Compound & Space group & Method & Maximum long-time d-shell magnetic moment in the paramagnetic phase [Bohr magnetons] & Instantaneous d-shell moment (maximum over sites) [Bohr magnetons] \\
\hline
PdS$_{2}$Cl$_{6}$ & P$\bar{1}$, #2 & PBEsol+DMFT & 0.000 & 0.809 \\
MoSnS$_{2}$Te$_{2}$ & C2, #5 & PBEsol+DMFT & 0.000 & 1.756 \\